DFT results

## amorphous SiO2 containing 1.4 free OH per nm², reaction Si* + CH3SH(g) → Si(SCH3)* + H* (on O) at a top Si atom (originally bonded to 4 O), simulation cell with a 1.45 nm² cross-section parallel to the surface
RPBE//r2SCAN+rVV10 results
remark: not checked against measurements; one patch of a glass that a learned potential made; the site is in a strained three-membered ring; the surface is metastable, as it has a lower form
ΔE of ligand uptake: -0.20 eV